First-principles data

Calculations on a fluorine–nitrogen defect pair (F_O–N_O) in HZO in Pc (polar orthorhombic phase, Hf and Zr in alternate (001) planes, charge -1, spin 1/2, on the O site with 1 Hf and 2 Zr at a mean 2.11 Å and the O site with 2 Hf and 2 Zr at a mean 2.19 Å, about C1 symmetry, nucleus: Zr with 6 O at 2.11 to 2.41 Å and 1 F at 2.17 Å, with the most spin) with PBEsol on HSE06 geometries yield a site spin magnetisation (Voronoi-cell integration) of 0.335 electrons.
Calculations on Hg on Hf's site in monoclinic HfO2 in P21/c (charge -1, spin 1/2, about C1 symmetry, nucleus: Hf with 7 O at 2.05 to 2.26 Å, 2.08 Å from the atom with the most spin) with PBEsol on HSE06 geometries yield a site spin magnetisation (Voronoi-cell integration) of -0.001 electrons.
With hybrid DFT (HSE06), we obtain for a phosphorus–hydrogen defect pair (P_Si–H_i) in zinc blende silicon carbide (3C polytype, charge +1, spin 1/2, about C3v symmetry, nucleus: P with 1 H at 1.72 Å and 3 C at 1.77 Å, part of the defect and with the most spin) (remark: this charge is never the stable one) a site spin magnetisation (Voronoi-cell integration) of 0.376 electrons, an atomic s spin population ρs (PAW sphere) of 0.022 electrons, a p-orbital spin population in the atom's PAW sphere of 0.264 electrons and an integrated d spin density inside the atomic PAW sphere of 0.007 electrons.
Calculations on a ruthenium-on-zirconium substitution (Ru_Zr) in monoclinic zirconia in P21/c (charge 0, spin 1, about C1 symmetry, nucleus: Zr with 7 O at 2.05 to 2.26 Å, 3.17 Å from the atom with the most spin) with hybrid DFT (HSE06) yield a site spin magnetisation (Voronoi-cell integration) of 0.002 electrons, an atomic s spin population ρs (PAW sphere) of 0.003 electrons and a p-orbital spin population in the atom's PAW sphere of 0.001 electrons.
Calculations on a tin–tellurium defect pair (Sn_Si–Te_Si) in diamond cubic silicon in Fd-3m (charge +1, spin 1/2, about C3v symmetry, nucleus: Si with 4 Si at 2.35 to 2.36 Å, 4.49 Å from the atom with the most spin, mean of 3 alike) with PBEsol on HSE06 geometries (remark: probably depends on the cell's size) yield a site spin magnetisation (Voronoi-cell integration) of 0.002 electrons.